Simulation summary

Within r2SCAN+rVV10, La2AsTe [P4/mmm] is found to have a 5d-projected electron count per La site in the occupied bands of 2.1, a 4f-projected electron count per La site in the occupied bands of 0.2, a centroid of the occupied La 4f PDOS (E_F = 0) of -2.11 eV, a 4s-projected electron count per As site in the occupied bands of 1.5, a centroid of the occupied As 4s PDOS (E_F = 0) of -10.41 eV and a 4p-projected electron count per As site in the occupied bands of 3.9.
Ag1 La1 Zn2 [No. 216] was studied in DFT (r2SCAN), where its calculated band gap E_g equals 0.00 eV.
Within r2SCAN+rVV10, I6 In1 Y1 [No. 5] is found to have a m_e* at 7° from the (100) plane normal of 1.0 m₀, an electron mass parallel to the b-axis of 1.7 m₀ and a m_e* at 7° from c of 2.4 m₀.
Ba2 Pt2 Sr1 [No. 127] was studied in DFT (r2SCAN), where its mean atoms-in-molecules (AIM) basin volume for Ba equals 28.0 Å^3, its mean atoms-in-molecules (AIM) basin volume for Sr equals 28.5 Å^3 and its mean atoms-in-molecules (AIM) basin volume for Pt equals 37.6 Å^3.